Calculated properties

Task: estimate the r2SCAN meta-GGA result for Ba2 In1 O4 (space group I4/mmm).
Answer: principal EFG component V$_{zz}$ at the Ba site -3.58 ×10²¹ V/m², asymmetry parameter η of the Ba EFG tensor 0.00, size of the Ba NMR quadrupolar coupling C$_Q$ 20.4 MHz, highest ν$_{NQR}$(Ba) 10.2 MHz, principal EFG component V$_{zz}$ at the In site 0.69 ×10²¹ V/m² and asymmetry parameter η of the In EFG tensor 0.00

Q: What does r2SCAN meta-GGA give for Co5 Fe2 Ir1 (space group I4/mmm)?
A: The principal EFG component V$_{zz}$ at the Fe site is 1.08 ×10²¹ V/m² and the asymmetry parameter η of the Fe EFG tensor is 0.00.